Calculated properties

crystal  case  method  remark  result
amorphous mixed oxide of indium, gallium and zinc in the atomic proportions 1:1:2  In atom (with a share of the trapped electrons; neighbours O at 2.20, 2.24, 2.27 and 2.33 Å; nearest metal Zn at 2.77 Å; 1.72 Å from the defect) at an O vacancy (charge 0; the missing O was bonded to 2 In and 2 Zn; nearest metals Zn at 1.7 Å, In at 1.7 Å, In at 2.3 Å, Zn at 3.0 Å and Ga at 3.5 Å)  LAK on r²SCAN geometries  such values missed their lab check, which had only other elements; a learned potential made the glass; the structure isn't a minimum in HSE06; the sign means little, as η is near 1  quadrupole coupling C_Q of ¹¹⁵In 204 MHz; field-gradient asymmetry η 0.92
amorphous indium gallium oxide with an atomic In:Ga ratio of 3:1  O atom (bonded to 3 In at 2.05 to 2.18 Å), pristine structure from quench run 1  r²SCAN with semicore states  such values missed their lab check; a learned potential made the glass  quadrupole coupling C_Q of ¹⁷O 5.96 MHz
gaseous SeF4⁺  doublet, cation of: selenium tetrafluoride  ωB97X-D3(BJ)  -  shortest Se-F distance (center to ligand) 1.642 Å; longest Se-F distance (center to ligand) 1.717 Å; smallest F-Se-F angle 96 degrees; largest F-Se-F angle 162 degrees
Pbcn HfO<sub>2</sub> (001) slab in vacuum (2 cation layers)  indices defined for lattice constants 4.9, 5.7, 5.2 Å, nothing adsorbed  r²SCAN+rVV10  not checked against measurements; the film left that phase as it relaxed, and what it became depends on the search  spacing between cation layers 1 and 2 (counted from the surface, mean of both faces) 2.731 Å
gaseous MoSF4  name: tetrafluorosulfidomolybdenum  binary-encounter-Bethe (BEB) theory on Hartree-Fock orbitals with an ωB97M-V threshold  not checked against measurements; Hartree-Fock's electronic state may differ from DFT's  peak total electron-impact ionization cross section 9.88 Å²; electron energy at the peak of the ionization cross section 104 eV
amorphous In-Ga-Zn oxide (In:Ga:Zn = 1:1:4)  O atom (bonded to 1 Ga and 3 Zn; 3.70 Å from the defect) at interstitial H (charge -1; as a hydroxyl; nearest metals Ga at 2.4 Å, Zn at 2.5 Å, Zn at 2.6 Å, Ga at 2.8 Å and Ga at 3.0 Å)  HSE06 on r²SCAN geometries  such values missed their lab check; a learned potential made the glass; it may ionize in a larger cell; metals trap two of the electrons, and in HSE06 such forms are almost never as stable as charge +1  quadrupole coupling C_Q of ¹⁷O -2.99 MHz
Ge  H in an interstitial position (H<sub>i</sub>), q = +1, n<sub>def</sub> = 1 × 10²⁰ cm⁻³, no scattering by free carriers  HSE06 (partly with r²SCAN force constants) + T-matrix and Boltzmann transport  the same calculation in r2SCAN missed its lab check on dopants that give free carriers; rough, as an atom is too loosely held to be harmonic  mean phonon-defect scattering rate from the force-constant change alone (0.5 THz) 0.0032 ns⁻¹; mean phonon-defect scattering rate from the force-constant change alone (1 THz) 0.054 ns⁻¹; mean phonon-defect scattering rate from the force-constant change alone (1.5 THz) 0.71 ns⁻¹; mean phonon-defect scattering rate from the force-constant change alone (2 THz) 39 ns⁻¹; mean phonon-defect scattering rate from the force-constant change alone (3 THz) 13 ns⁻¹; mean phonon-defect scattering rate from the force-constant change alone (4 THz) 4.4 ns⁻¹
oxygen vacancy near the Al<sub>2</sub>O<sub>3</sub>/Ge(001) interface  0.4 Å into the amorphous Al2O3 from interface 1, the upper (001) face of Ge against Al2O3, total charge +1, reaction: H in the O vacancy → the vacancy + H on a nearby anion  HISS  one path at one site in one model; an end point may not be fully relaxed; may include a change elsewhere in the stack; more than one step, with one saddle converged; not checked against measurements  forward barrier 1.69 eV
gas-phase dissociative ionization e⁻ + Si(SiMe3)F3 → Si(SiMe3)F2⁺ + F + 2 e⁻  -  ωB97M-V//ωB97X-D3(BJ)  not checked against measurements  thermochemical threshold energy at 0 K 13.43 eV
gas-phase reaction GaCl2(OH) → GaCl2 + OH  -  r²SCAN-D4//PBE0-D3(BJ)  not checked against measurements  bond dissociation enthalpy at 298 K 400.2 kJ/mol
isolated neutral Al–S atom pair  vs. E<sub>cm</sub>, classical scattering on the repulsive part of V(r), lowest state found  scalar-relativistic LDA  not checked against measurements  momentum-transfer cross section (at 100 eV) 2.82 Å²; momentum-transfer cross section (at 300 eV) 1.49 Å²; momentum-transfer cross section (at 1000 eV) 0.692 Å²; momentum-transfer cross section (at 3000 eV) 0.279 Å²
reaction MoO<sub>2</sub>Br<sub>2</sub>* + Zn* → MoO<sub>2</sub>Br* + ZnBr* on the Mo(110) surface  -  harmonic transition-state theory on optB88-vdW//rev-vdW-DF2  the same calculation in rev-vdW-DF2 missed its lab check on barriers; only an estimate, as no saddle converged  log10 of the forward rate constant in s⁻¹ (200 °C, per site at unit coverages) -0.9; log10 of the forward rate constant in s⁻¹ (300 °C, per site at unit coverages) 1.5; log10 of the forward rate constant in s⁻¹ (400 °C, per site at unit coverages) 3.3; log10 of the backward rate constant in s⁻¹ (300 °C, per site at unit coverages) 4.2